DFT results

cubic lithium sulfide(1 1 0) surface, 4.0 Å film; WC; CBM depth below vacuum: 1.71 eV
ThCs2I6(0001) surface (P-3m1, No. 164), 13.7 Å film; HSE06; IP: 6.55 eV
CrTiHf2N4 (I-4m2, No. 119); PBEsol+DMFT; largest long-lived d-shell local moment in the paramagnetic state: 2.764 μ_B; maximum equal-time d-shell moment: 3.073 μ_B
BiRhS2 (R-3m, No. 166), O-for-S substitution, 1 in 14; optPBE-vdW; D(E) averaged from about 0.4 eV below to about 0.4 eV above EF: 0.272 states/eV per atom